[r2SCAN, for the best-conducting or the mean polarisation] Mg2Ga (Pnma): energy of the lowest plasmon for the best-conducting or the mean polarisation = 12.74 eV
[r²SCAN] AlI3 (Pnma): electronic permittivity by r2SCAN = 3.78